crystal & space group & system & theory & remark & result \\
\hline
Si (silicon) & - & B$_{Si}$-Ni$_{i}$ complex, in its lowest form at each charge & HSEsol & - & (0/−) thermodynamic transition level above the valence band edge 0.41 eV; pressure coefficient of the (0/-1) charge transition level with respect to the valence band edge -15 meV/GPa; pressure dependence of the (0/-1) level depth below E$_{C}$, d(E$_{C}$ − E$_{T}$)/dP -2 meV/GPa \\
HfO2 & Pca21 & F on O's site next to a vacancy of O, in its lowest form at each charge & r²SCAN & not checked against measurements & (0/−) thermodynamic transition level above the valence band edge 4.47 eV; pressure coefficient of the (0/-1) charge transition level with respect to the valence band edge 11 meV/GPa; pressure dependence of the (0/-1) level depth below E$_{C}$, d(E$_{C}$ − E$_{T}$)/dP 0 meV/GPa \\
interstitial O in amorphous InGaZnO4 of low density (5.24 g/cm³) & - & at a site where it rests at charge 0 as a peroxide ion, with O bonded to Ga at 1.91 Å, Ga at 1.95 Å, and O bonded to In at 2.17 Å & HSE06 (relaxed in HSE06) & a learned potential made the glass; not checked against measurements, and a related check on crystals missed; one site in one model & (0/2−) thermodynamic transition level above the valence band edge 1.64 eV \\
CuAu-I Ga$_{0.5}$Al$_{0.5}$As & - & Pt$_{Al}$ defect, an ordered alloy & r2SCAN with HSE06 band edges & spin-orbit coupling matters here, and is left out; less sure for a partly filled d or f shell; a charge may not be stable & (2+/+) thermodynamic transition level above the valence band edge 0.10 eV; (2+/+) thermodynamic transition level below the conduction band edge 1.75 eV; (−/2−) thermodynamic transition level above the valence band edge 1.56 eV; (−/2−) thermodynamic transition level below the conduction band edge 0.29 eV \\
interstitial Al in amorphous SiOCN containing 11% H & - & mean over cells' lowest sites & DD-PBE0 on r2SCAN geometries & not checked against measurements; the glass is a bond-switching model & (3+/+) thermodynamic transition level above the valence band edge 2.03 eV; (+/0) thermodynamic transition level above the valence band edge 4.46 eV \\
HfZrO4 & Pc & Co on Hf's site, net spin 5 μB at charge 0 and 4 μB at charge -1 & DD-r2SCAN & the same atoms are lower as another defect & (0/−) thermodynamic transition level above the valence band edge 1.41 eV; (0/−) thermodynamic transition level below the conduction band edge 4.92 eV \\
4H-silicon carbide & - & H$_{i}$-H$_{i}$ complex, in its lowest form at each charge & HSE06 & the pair may not be bound; not checked against measurements & (2+/0) thermodynamic transition level above the valence band edge 0.79 eV; pressure coefficient of the (+2/0) charge transition level with respect to the valence band edge -6 meV/GPa; pressure dependence of the (+2/0) level depth below E$_{C}$, d(E$_{C}$ − E$_{T}$)/dP 8 meV/GPa \\
B-tantalum pentoxide & No. 15 & Cr$_{Ta}$ defect & r2SCAN with HSE06 band edges & less sure for a partly filled d or f shell; a charge may not be stable; the host's gap is unsure; this method missed its lab check & (0/−) thermodynamic transition level above the valence band edge 2.04 eV; (0/−) thermodynamic transition level below the conduction band edge 2.70 eV; (−/2−) thermodynamic transition level above the valence band edge 2.26 eV; (−/2−) thermodynamic transition level below the conduction band edge 2.48 eV \\
Co atom at an interstitial site inside a suspended 2H-MoTe$_{2}$ monolayer & - & - & HSE06 & such values missed their lab check & (2+/+) thermodynamic transition level above the valence band edge -0.43 eV; (2+/+) thermodynamic transition level below the conduction band edge 2.00 eV; defect level ε(+2/+1) with respect to the vacuum level -5.65 eV; (+/0) thermodynamic transition level above the valence band edge 0.38 eV; (+/0) thermodynamic transition level below the conduction band edge 1.19 eV; defect level ε(+1/0) with respect to the vacuum level -4.83 eV \\
YAl3N4 & Cm & Ru on Y's site, an ordered alloy & G0W0 from r2SCAN + r2SCAN relaxation energies & less sure for a partly filled d or f shell; the host's gap may be too narrow; not converged with the cell's size; not checked against measurements & (2+/+) thermodynamic transition level above the valence band edge 1.30 eV; (+/0) thermodynamic transition level above the valence band edge 2.22 eV \\
chlorine substituting for selenium in a free-standing black-phosphorus-like puckered SnSe monolayer & - & - & rev-vdW-DF2 & depends on the cell's size; the same atoms are lower as another defect; one charge is never the lowest in HSE06 (negative U); such values missed their lab check & (0/−) thermodynamic transition level above the valence band edge 0.88 eV; (0/−) thermodynamic transition level below the conduction band edge 0.13 eV; defect level ε(0/-1) with respect to the vacuum level -3.65 eV \\
cuprite cuprous oxide & - & P$_{Cu}$ defect & r2SCAN with HSE06 band edges & spin-orbit coupling matters here, and is left out; the carriers probably lie mostly on the host's atoms & (+/−) thermodynamic transition level above the valence band edge 0.88 eV; (+/−) thermodynamic transition level below the conduction band edge 1.15 eV \\